Calculated properties

formula & space group & system & theory & remark & result \\
\hline
(101)-oriented Fe2Ge surface & I4/mmm & thickness t = 11.3 Å & MACE-MPA-0 (machine-learned potential) & - & E_surf 1.78 J m-2 \\
(100)-oriented NiNbSi surface & P4/nmm & thickness t = 8.8 Å & DFT-HSE06 & - & theoretical energy band gap 0.00 eV \\
(100)-oriented MgSrBaAs2 surface & Cmc2_1 & thickness t = 9.0 Å & DFT-HSE06 & - & average distance from each atom to its closest neighbor 2.815 Å; slab thickness d between the centres of the outermost atoms 6.973 Å; shortest nearest-neighbor distance 2.566 Å \\
MgCd2ZnO4 & Cm & Al substituting for Mg (site 1 of 2), 1 in 4 & DFT-r2SCAN & - & lattice parameter a 12.52 Å; length of lattice vector b 3.369 Å; c 11.83 Å; avg. dopant–NN distance (4 neighbors) 1.799 Å; lattice volume change on a per-atom basis -0.749 % \\
wurtzite-derived MgGeN2 & - & nickel substitutional on germanium, substituted fraction x = 1/8 & TASK & - & net spin magnetization integrated over the cell 3.991 Bohr magnetons; max. atomic spin moment ms 1.933 Bohr magnetons \\
ZnFr2Te2 & C2/c & neutral zinc monovacancy, 30-atom simulation cell, with respect to the elemental phases & DFT-PBEsol & - & defect formation energy 2.67 eV \\
GaAlBAs3 & Imm2 & neutral Al-on-Ga antisite, 54-atom cell, from the pure elements & PBEsol+D3(BJ) & doubtful: it includes the strain energy of another functional's geometry & defect formation energy -0.13 eV \\
KBa2BiO5 & Immm & N substituting for O (next to 1 Bi), 1 in 20 & DFT-HSE06 & - & lattice parameter a 4.290 Å; length of lattice vector b 6.481 Å; c 12.19 Å; average nearest-neighbor distance at the doped site 2.135 Å; lattice volume change on a per-atom basis 0.836 % \\
(110)-oriented HgBeS2 surface & I-42d & thickness t = 7.7 Å & PBEsol+D3(BJ) & doubtful: it includes the strain energy of another functional's geometry & E_surf 0.71 J m-2 \\
Zn3Cd5S3Se5 & P3m1 & tellurium substitutional on sulfur (site 1 of 3), substituted fraction x = 1/9 & r²SCAN+rVV10 & - & substitutional energy 0.52 eV \\
HgSe & Pnma & sheet, 2 layers & SevenNet-l3i5+D3(BJ) (machine-learned potential) & - & cleavage energy Ecl 0.48 J m-2 \\
Sn3CdO4 & P2_1/m & neutral oxygen monovacancy (site 4 of 4), 32-atom simulation cell, with respect to the elemental phases & rVV10 & - & defect formation energy 3.85 eV \\